[r²SCAN] CsCl-type GdCu (remark: metallic, and in good metals electrons carry most of the heat): B/G ratio = 2.04, longitudinal speed of sound = 3.70 km s⁻¹, transverse sound velocity = 2.01 km s⁻¹, average sound speed v_avg = 2.25 km s⁻¹, Debye temperature θ_D = 241 K, amorphous limit of the lattice thermal conductivity = 0.56 W m-1 K-1
[r²SCAN] Ca₂Au₄Zn₃Al in P-4m2: colour parameter L* = 89, CIELAB a* (+ red, − green) = -2, b* = 6, CIELAB chroma = 7
[r²SCAN] AgCrTiS4 in P2/m: Ag 4d electron count per atom (filled states) = 9.8, centroid of the occupied Ag 4d PDOS (E_VBM = 0) = -3.69 eV, Cr 3d electron count per atom (filled states) = 4.7, centroid of the occupied Cr 3d PDOS (E_VBM = 0) = -2.52 eV, Ti 3d electron count per atom (filled states) = 2.6, centroid of the occupied Ti 3d PDOS (E_VBM = 0) = -3.44 eV
[r²SCAN] Sr₃Mg₃Ag₂ in Pnma: Sr 4d partial density of states at the Fermi level per eV per Sr atom = 0.93, Ag 4d partial density of states at the Fermi level per eV per Ag atom = 0.031
[r²SCAN] PdGa₆ in Cmcm: formation enthalpy = -0.14 eV atom⁻¹
[r²SCAN+U] KCrUO₆ in P2₁/c: absolute value of the spin moment μ_S at the Cr site (SOC included) = 0.80 Bohr magnetons
[r²SCAN] Y2CoIrB2N2 in P-4m2, 193Ir Mössbauer spectrum: Ir isomer shift relative to Ir metal = 1.38 mm/s
[r²SCAN] Cs₂GeF₄ in P2₁/m: density-of-states mass of conduction electrons = 4.0 m_0, effective density of states at the conduction band edge at room temperature = 2e+20 cm⁻³, ΔE to next CB = 0.00 eV, effective hole mass = 13 m_0, hole DOS mass m_dh = 14 m_0, valence-band effective DOS at room temperature = 1.3e+21 cm⁻³